DFT results

According to r²SCAN, a N–Ta defect pair (N_O–Ta_Hf) in ordered Hf₀.₅Zr₀.₅O₂ (Pc, No. 7) (polar orthorhombic phase, alternating Hf/Zr (001) layers, charge state 0, O site coordinated by 2 Hf (2.13–2.25 Å) and 2 Zr (2.13–2.26 Å)) has a Bader charge of one O atom 3.1 Å from the defect center of -1.32 e, a Bader charge of one O atom 3.2 Å from the defect center of -1.32 e, a Bader charge of one O atom 3.3 Å from the defect center of -1.34 e, a Bader charge of one O atom 3.4 Å from the defect center of -1.34 e and a Bader charge of one O atom 3.6 Å from the defect center of -1.32 e.
According to r2SCAN on r2SCAN+rVV10 geometries, a surface O atom (bonded to H and Zr; accepting an H bond from O; 0.8 Å above the adsorbate-free surface's top heavy atom) beside intact adsorbed BuOH on ZrO₂(1̄11) (monoclinic, hydroxylated, bridging OH at 4.5 nm⁻²) (coverage 0.75 × 10¹⁴ cm⁻²) (remark: a bond of the surface opens) has an O Bader charge (ground state) of -1.29 e and a Bader charge on core-ionised O, counting the hole's positive charge of -0.87 e.
At the r2SCAN on r2SCAN+rVV10 geometries level, an O atom (bonded to H and C, and to In of the surface; donating an H bond to O) of intact adsorbed MeOH on bare (111) surface of cubic bixbyite In₂O₃ (coverage 0.56 × 10¹⁴ cm⁻²) shows an O Bader charge (ground state) of -1.24 e, a Bader charge on core-ionised O, counting the hole's positive charge of -0.78 e and an adsorbate's uptake of Bader electrons in response to core ionisation (overstates the charge transfer) of 0.20.
At the r2SCAN on r2SCAN+rVV10 geometries level, a surface O atom (bonded to 2 Hf, and to C of the adsorbate; level with the adsorbate-free surface's top heavy atom) beside intact adsorbed CF3COOH on clean (1̄11)-oriented monoclinic HfO₂ surface (coverage 0.76 × 10¹⁴ cm⁻²) (remark: at best metastable, as a reacted form is lower; a bond of the surface opens) shows an O Bader charge (ground state) of -1.27 e and a Bader charge on core-ionised O, counting the hole's positive charge of -0.75 e.
At the r²SCAN level, a C–Zr defect pair (C_Al–Zr_Al) in α-Al₂O₃ (charge state +2) shows a ⟨q_Bader⟩ over 3 O atoms at 1.8 Å from the defect centre of -1.52 e, a ⟨q_Bader⟩ over 3 O atoms at 2.1 Å from the defect centre of -1.37 e, a ⟨q_Bader⟩ over 2 Al atoms at 3.2 Å from the defect centre of 2.51 e, a ⟨q_Bader⟩ over 3 O atoms at 3.3 Å from the defect centre of -1.58 e, a ⟨q_Bader⟩ over 3 Al atoms at 3.8 Å from the defect centre of 2.51 e and a ⟨q_Bader⟩ over 3 O atoms at 4.2 Å from the defect centre of -1.67 e.
According to r²SCAN, a Li–Li defect pair (Li_Ga–Li_Ga) in beta-Ga₂O₃ (C2/m, No. 12) (charge 0, on the Ga site with 4 O at 1.84 to 1.87 Å, atom: O with 1 Li at 1.85 Å and 2 Ga at 1.87 Å, 1.8 Å from the defect) has a net Bader charge on O in the ground state of -1.34 e and a change in O Bader charge relative to the perfect crystal of -0.04 e.
At the r2SCAN on r2SCAN+rVV10 geometries level, a surface O atom (bonded to 2 La, and to Ta of the adsorbate; 0.1 Å above the adsorbate-free surface's top heavy atom) beside the adsorbed product of the step O-H* + Ta(NMe2)5 → O-Ta(NMe2)4* + HNMe2 on hydroxylated hexagonal La₂O₃(0001) with a surface OH concentration of 10.0 × 10¹⁴ cm⁻² (coverage 0.83 × 10¹⁴ cm⁻²) (remark: one of several forms of this termination; the surface is metastable, as it has a lower form; the product may have lower forms) shows an O Bader charge (ground state) of -1.23 e.
According to r2SCAN on r2SCAN+rVV10 geometries, an O atom (bonded to C and Al, and to Cu of the surface) of intact adsorbed AlMe2(OiPr) on bare Cu(111) (coverage 0.67 per nm²) has an O Bader charge (ground state) of -1.33 e, a Bader charge on core-ionised O, counting the hole's positive charge of -0.81 e and an adsorbate's uptake of Bader electrons in response to core ionisation (overstates the charge transfer) of 0.43.
According to r²SCAN, a N–Si defect pair (N_O–Si_Hf) in hafnon (HfSiO₄) (charge state -1) has an O Bader charge averaged over 2 atoms of the type with the higher signed value among 2 types 2.9 Å from the defect center of -1.47 e, a ⟨q_Bader⟩ over 2 O atoms at 3.2 Å from the defect centre of -1.48 e, a Bader charge of one Si atom 3.2 Å from the defect center of 3.19 e, a ⟨q_Bader⟩ over 2 O atoms at 3.3 Å from the defect centre of -1.47 e, a Bader charge of one Si atom 3.4 Å from the defect center of 3.20 e and a ⟨q_Bader⟩ over 2 O atoms at 3.6 Å from the defect centre of -1.47 e.
At the r2SCAN on r2SCAN+rVV10 geometries level, an O atom (in C5H14OSbSiTe; bonded to C and Sb; accepting an H bond from O) of the adsorbed product of the step O-Sb(OEt)2* + Te(SiMe3)2 → O-Sb(OEt)(Te(SiMe3))* + SiMe3(OEt) (earlier: Sb(OEt)3 binds at O-H and loses OEt as EtOH) on α-cristobalite SiO2(101) with 4.9 single silanols per nm² (coverage 0.61 per nm²) (remark: the product may have lower forms) shows an O Bader charge (ground state) of -1.18 e.
At the r2SCAN on r2SCAN+rVV10 geometries level, an O atom (in C3H7O; bonded to C, and to Zn of the surface; accepting 2 H bonds from O) of reacted iPrOH (split into C3H7O (on Zn) and H (on O)) on hydroxylated wurtzite ZnO(0001), with 5.6 bridging OH per nm² (coverage 0.92 per nm²) (remark: the slab has an unscreened polarization field; other products may be lower) shows an O Bader charge (ground state) of -1.23 e, a Bader charge on core-ionised O, counting the hole's positive charge of -0.74 e and an adsorbate's uptake of Bader electrons in response to core ionisation (overstates the charge transfer) of 0.27.
At the r²SCAN level, an added oxygen atom in amorphous Hf₄₁Si₁₁N₄₈ (in one cell, at the highest saddle of the easiest endless path, with nearby atoms Si 1.69, Si 1.73, Hf 2.34 Å away) (remark: a learned potential made the glass) shows an O Bader charge of -1.71 e, an approximate partial volume of O of 6.3 Å3 and a maximum host-atom displacement (Si atom) of 0.47 Å.
At the r²SCAN level, a Hf–O defect pair (Hf_Si–Oᵢ) in β-Si₃N₄ (charge -2, atom: O with 1 Si at 1.63 Å and 1 Hf at 2.05 Å, part of the defect) shows a net Bader charge on O in the ground state of -1.51 e.
At the r2SCAN on r2SCAN+rVV10 geometries level, an O atom (in C5O5W; bonded to C; O-C 1.16 Å; one of 4 alike) of reacted W(CO)6 (split into C5O5W (on Pd) and CO (on Pd)) on clean Pd(111) surface (coverage 0.95 × 10¹⁴ cm⁻²) (remark: other products may be lower) shows an O Bader charge (ground state) of -1.12 e, a Bader charge on core-ionised O, counting the hole's positive charge of -0.73 e, an adsorbate's uptake of Bader electrons in response to core ionisation (overstates the charge transfer) of 0.84 and an initial-state O 1s CLS range over like atoms (max − min) of 0.54 eV.
According to r2SCAN on r2SCAN+rVV10 geometries, a surface O atom (bonded to Ti; accepting an H bond from N, accepting 2 H bonds from O; 0.2 Å below the adsorbate-free surface's top heavy atom) beside reacted trimethyl(pyrrolidino)silane (turned into C7H18NSi (with H from the slab, with no bond to the surface)) on hydroxylated anatase TiO₂(001) surface (4.7 terminal OH/nm²) (coverage 0.78 × 10¹⁴ cm⁻²) (remark: the real surface's full reconstruction is left out; other products may be lower) has an O Bader charge (ground state) of -1.11 e and a Bader charge on core-ionised O, counting the hole's positive charge of -0.69 e.
According to r²SCAN, a C–O defect pair (C_B–O_N) in h-BN (at the measured lattice, charge 0, atom: O with 2 B at 1.39 Å, part of the defect) has a net Bader charge on O in the ground state of -1.57 e.
At the r2SCAN on r2SCAN+rVV10 geometries level, an O atom (bonded to C, and to Al of the surface; O-C 1.33 Å, O-surface Al 1.77 Å; one of 2 alike) of intact adsorbed Mo(CO)6 on clean (101̄0)-oriented AlN surface (coverage 1.08 × 10¹⁴ cm⁻²) (remark: a bond of the surface opens) shows an O Bader charge (ground state) of -1.38 e, a Bader charge on core-ionised O, counting the hole's positive charge of -0.81 e, an adsorbate's uptake of Bader electrons in response to core ionisation (overstates the charge transfer) of 0.29 and an initial-state O 1s CLS range over like atoms (max − min) of 0.34 eV.
At the r²SCAN level, an O atom (bonded to 1 C at 1.30 Å, 1 Ti at 2.08 Å and 1 Zr at 2.18 Å; bonded to the added C; 1.7 Å into the monoclinic ZrO2(010) from the electrode's outer plane) at interstitial C (1.3 Å outside the electrode's outer plane) in a stack of TiN(001)/m-ZrO₂(010)/TiN(001) stack with 5.5 extra O atoms per nm² (remark: one small model of the interface) shows an O Bader charge (ground state) of -1.31 e and a screening charge (electrons gained) on the core-hole atom in bands within roughly 1 eV of E_F of 0.00.
According to r2SCAN on r2SCAN+rVV10 geometries, an O atom (bonded to C; one of 5 alike) of intact adsorbed Cr(CO)6 on NiSi(010) (clean surface, Pnma indexing, b = shortest axis) (coverage 0.89 × 10¹⁴ cm⁻²) (remark: the thin slab distorts; the surface is metastable, as it has a lower form; at best metastable, as a reacted form is lower) has an O Bader charge (ground state) of -1.15 e, a Bader charge on core-ionised O, counting the hole's positive charge of -0.72 e, an adsorbate's uptake of Bader electrons in response to core ionisation (overstates the charge transfer) of 0.70 and an initial-state O 1s CLS range over like atoms (max − min) of 0.09 eV.
At the r2SCAN on r2SCAN+rVV10 geometries level, an O atom (bonded to H and P; one of 2 alike) of intact adsorbed BuPO3H2 on clean Ru(0001) surface (coverage 0.63 × 10¹⁴ cm⁻²) shows an O Bader charge (ground state) of -1.45 e, a Bader charge on core-ionised O, counting the hole's positive charge of -0.95 e, an adsorbate's uptake of Bader electrons in response to core ionisation (overstates the charge transfer) of 0.51 and an initial-state O 1s CLS range over like atoms (max − min) of 0.31 eV.
At the r2SCAN on r2SCAN+rVV10 geometries level, a surface O atom (bonded to 3 Y, and to Mo of the adsorbate; 0.5 Å below the adsorbate-free surface's top heavy atom) beside reacted MoO2Cl2 (split into ClMoO2 (on O and Y) and Cl (on Y)) on hydroxylated bixbyite Y₂O₃(111) surface with 3.1 bridging OH groups per nm² (coverage 0.52 × 10¹⁴ cm⁻²) (remark: other products may be lower) shows an O Bader charge (ground state) of -1.35 e and a Bader charge on core-ionised O, counting the hole's positive charge of -0.84 e.
According to r2SCAN on r2SCAN+rVV10 geometries, an O atom (in C12H27HfO3; bonded to C and Hf; one of 3 alike) of reacted Hf(OtBu)4 (split into C12H27HfO3 (on O) and C4H9O (on Mo)) on Mo(110)-(2×1)-O (θ = 1/2, 3-fold hollow sites) (coverage 0.55 × 10¹⁴ cm⁻²) (remark: other products may be lower) has an O Bader charge (ground state) of -1.21 e, a Bader charge on core-ionised O, counting the hole's positive charge of -0.71 e, an adsorbate's uptake of Bader electrons in response to core ionisation (overstates the charge transfer) of 0.37 and an initial-state O 1s CLS range over like atoms (max − min) of 0.19 eV.
At the r2SCAN on r2SCAN+rVV10 geometries level, an O atom (in OH; bonded to H, and to Si and Ge of the surface) of reacted H2O2 (split into OH (on Ge and Si) and OH (on Si)) on bare Si0.5Ge0.5(100), with buckled dimers (p(2×2)) (coverage 0.82 per nm²) (remark: one random arrangement of the alloy; other products may be lower) shows an O Bader charge (ground state) of -1.45 e, a Bader charge on core-ionised O, counting the hole's positive charge of -0.93 e and an adsorbate's uptake of Bader electrons in response to core ionisation (overstates the charge transfer) of 0.28.
According to r²SCAN, O bound to the Si vacancy in ZrSi₂ (Cmcm, No. 63) (energetically preferred Si site, 1 Si and 2 Zr in the coordination shell of O) has a Bader charge on O of -1.51 e and a Bader atomic volume of oxygen of 12.3 Å3.
At the r2SCAN on r2SCAN+rVV10 geometries level, an O atom (bonded to C and Si, and to Ti of the surface; O-C 1.43 Å, O-Si 1.70 Å, O-surface Ti 2.21 Å) of intact adsorbed Si(OEt)4 on clean (100)-oriented TiN surface (coverage 0.86 × 10¹⁴ cm⁻²) shows an O Bader charge (ground state) of -1.38 e.
According to r2SCAN on r2SCAN+rVV10 geometries, a surface O atom (bonded to 2 Zn, and to B of the adsorbate; 0.1 Å below the adsorbate-free surface's top heavy atom) beside the adsorbed product of the step O-H* + O-BCl2* → (O)2BCl* + HCl (earlier: BCl3 binds at O-H and loses Cl as HCl) on amorphous InGaZnO₄ with a surface OH density of 6.9 nm⁻² (coverage 0.86 × 10¹⁴ cm⁻²) (remark: one small patch, and a learned potential made the glass; the surface is metastable, as it has a lower form; the product may have lower forms) has an O Bader charge (ground state) of -1.46 e and a Bader charge on core-ionised O, counting the hole's positive charge of -0.87 e.
At the r²SCAN level, an Al–F defect pair (Al_Ge–F_O) in argutite (GeO₂) (charge 0, atom: O with 2 Ge at 1.86 to 1.87 Å and 1 Al at 1.87 Å, 1.9 Å from the defect) shows a net Bader charge on O in the ground state of -1.39 e and a change in O Bader charge relative to the perfect crystal of -0.10 e.
According to r2SCAN on r2SCAN+rVV10 geometries, a surface O atom (bonded to H, and to C of the adsorbate; donating an H bond to F; 2.4 Å above the adsorbate-free surface's top heavy atom) beside reacted CF2 (split into CHFO (with OH from the slab, with no bond to the surface) and F (on Mg)) on MgO(111) (hydroxylated, bridging OH: 13.1 nm⁻²) (coverage 1.09 × 10¹⁴ cm⁻²) (remark: other products may be lower; less sure, as electrons probably drifted into a level that the hole pulls down) has a Bader charge on core-ionised O, counting the hole's positive charge of -0.76 e.